DFT results

| formula | case | theory | remark | adiabatic electron affinity [eV] | anion vertical detachment energy [eV] |
|---|---|---|---|---|---|
| gaseous Zr(NMe2)2(OH)2 | name: bis(dimethylamido)dihydroxozirconium | r2SCAN-D4//ωB97X-D3(BJ) | not checked against measurements; the ion is at best metastable | -0.38 | 0.63 |